Computed values

Crystal & System & Functional & Remark & ¹¹⁵In C_Q [MHz] & Electric-field-gradient (EFG) asymmetry η \\
\hline
reduced-density amorphous InGaZnO$_{4}$ (ρ = 4.75 g cm⁻³) & In atom (with a share of the trapped electrons; neighbours O at 2.10, 2.16, 2.18, 2.20 and 2.57 Å; nearest metal In at 3.04 Å; 1.93 Å from the defect) at an O vacancy (charge 0; the missing O was bonded to 3 In; nearest metals In at 1.8 Å, In at 1.9 Å, In at 2.3 Å, Ga at 3.2 Å and Zn at 3.6 Å) & LAK on r²SCAN geometries & such values missed their lab check, which had only other elements; a learned potential made the glass & -172 & 0.87 \\